Formula & Space group & Case & Theory & Remark & Result \\
\hline
gas-phase ion-pair formation e⁻ + WO(NMe2) → W(NMe2)⁺ + O⁻ + e⁻ & - & - & B2GP-PLYP-D3(BJ)//ωB97X-D3(BJ) & not checked against measurements & reaction threshold energy from thermochemistry at 0 K 12.49 eV \\
amorphous SiO2 with 4.1 F per nm² & - & inhibitor layer of aniline (bound by aniline + F* → C6H6N* + HF), 1.45 nm² cell & ωB97M-V//r2SCAN+rVV10 & r2SCAN+rVV10 missed its lab check on layers' densities and losses; one patch of a glass that a learned potential made; the slab has a lower form; this layer may not form & coverage-dependent reaction energy per added molecule (0 to 0.7 molecules per nm²) 0.50 eV; coverage-dependent reaction energy per added molecule (0.7 to 1.4 molecules per nm²) 0.23 eV; coverage-dependent reaction energy per added molecule (1.4 to 2.1 molecules per nm²) 0.39 eV; coverage-dependent reaction energy per added molecule (2.1 to 2.8 molecules per nm²) 0.44 eV \\
gaseous SnFBr2 & - & name: dibromofluorotin & binary-encounter-Bethe (BEB) theory on Hartree-Fock orbitals with an ωB97M-V threshold & not checked against measurements & total electron-impact ionization cross section at the peak 11.6 Å²; electron ionization (EI) cross-section peak energy 68 eV \\
amorphous-phase InGaZnO$_4$ & - & Zn atom (neighbours O at 2.03, 2.04, 2.07 and 2.22 Å; H at 1.71 Å; nearest metal Zn at 3.08 Å; 1.71 Å from the defect) at interstitial H (charge -1; as H on metal; nearest metals Zn at 1.7 Å, In at 1.9 Å, Zn at 2.6 Å, Zn at 3.4 Å and Ga at 3.4 Å) & HSE06 on r2SCAN geometries & such values missed their lab check; a learned potential made the glass; usually not the lowest form at this charge & ⁶⁷Zn C_Q 9.9 MHz; η (EFG) 0.56 \\
monoclinic HfO2 & P21/c & Ta on Hf's site, net spin 0 μB at charge +1 and 1 μB at charge 0 & r2SCAN meta-GGA & the host also self-traps holes; such values missed their lab check & spectral width of the emission at T = 0 K (h⁺ capture, initial q = 0) 0.52 eV \\
gas-phase reaction AlEt2Cl + HF → AlEtFCl + C2H6 & - & - & transition-state theory on ωB97M-V//PBE0-D3(BJ) & not checked against measurements; the reactants first form a complex; the barrier from the reactants' complex may be much higher & base-10 logarithm of the per-molecule reaction rate in s⁻¹ at 200 °C and p(co-reactant) = 100 Pa 4.9; base-10 logarithm of the per-molecule reaction rate in s⁻¹ at 300 °C and p(co-reactant) = 100 Pa 4.5; base-10 logarithm of the per-molecule reaction rate in s⁻¹ at 400 °C and p(co-reactant) = 100 Pa 4.3 \\
vitreous La$_2$O$_3$ & - & reaction La-O + HF → La-F + H-O of one molecule with one La-O bond, lowest-lying among such bonds considered & rev-vdW-DF2 on r2SCAN+rVV10 geometries & the same calculation in r2SCAN+rVV10 missed its lab check on reaction energies; a learned potential made the glass; the search is unsure in glasses with a metal; the attacked bond doesn't fully break & energy of reaction from the separated gas molecule and glass, negative when energetically favored -2.91 eV \\
atomic Cl coadsorbed with 5.3 preadsorbed C atoms per nm² on Mo(110) & - & 1.12 nm² surface supercell & rev-vdW-DF2 & this method missed its lab check on clean surfaces; the surface itself rearranges; the layer has a lower arrangement that the search missed & adsorbate binding energy (negative = attractive) -4.34 eV; change in adsorption energy relative to the clean surface (positive = weaker binding) 0.08 eV \\